DFT results

- Pt3CuAl2 in P4/mmm, (110) surface, 6.0 Å film: HSE12s+SOC (remark: doubtful) N(E) within ~0.2 eV of E<sub>F</sub> 0.393 states/eV per atom